When Fe2Rh3Cu(10-10) surface in No. 164 (3.6 Å film) is calculated with r2SCAN, the magnetization M is 1.68 μB/atom. We ran HSE06 on a (010) film of MnB4 (about 11 Å thick, with Ga for the outermost B) (remark: doubtful) and found that its magnetization M is 0.16 μB/atom. We ran LDA on LaMn6Sn4Ge2(10-11) surface in No. 191 (8.1 Å film) and found that its magnetization M is 1.19 μB/atom. When Ta4Co3Ir3Al6 in No. 42 is calculated with r2SCAN, the magnetization M is 0.31 μB/atom.